DFT results

[r²SCAN] La3P2Te [Immm]: unit-cell edge length a = 4.342 angstrom, length of lattice vector b = 6.244 angstrom, c-axis lattice parameter = 13.24 angstrom, mass per unit volume = 5.608 g cm⁻³, avg. NN distance rNN = 3.008 angstrom, mean interatomic distance between tellurium and its 6 nearest neighbouring atoms = 3.216 angstrom
[LDA] barium hafnium platinum oxide (Ba2HfPtO6) [Fm-3m]: GH = 109.3 GPa, modulus of elasticity (Hill average) = 277.0 GPa, elastic modulus C11 = 401.6 GPa, elastic modulus C12 = 95.85 GPa, elastic modulus C44 = 87.13 GPa
[HSE06] potassium auride [P-6m2]: theoretical smallest direct gap = 2.700 eV
[HSE06] ordered CuIn0.5Ga0.5S2 [I-4], -1.5% uniaxial strain along [110]: lowest zone-centre optic mode frequency (negative when imaginary) = 74.37 1/cm